First-principles data

When wolframite-type nickel tungstate(001) (4.9-Å-thick slab) is calculated with PBEsol, the average nearest-neighbour interatomic distance is 1.824 angstrom, the z_max − z_min of the slab's atomic positions is 4.215 angstrom and the min. internuclear distance is 1.776 angstrom.
We ran PBEsol on hafnium titanate(001) [No. 113] (18.5-Å-thick slab) and found that its electron affinity χ is 2.67 eV.
We ran PBEsol on the (010) surface of Ga2Al3NP4 [Cm] (7.4 Å film) and found that its ionization energy is 5.56 eV.
When a sheet of MoReS4 [Pm] (2 layers) is calculated with PBE+D3(BJ), the average nearest-neighbour interatomic distance is 2.387 angstrom, the geometric thickness (center to center of the outermost atoms) is 9.328 angstrom and the mean layer spacing is 6.034 angstrom.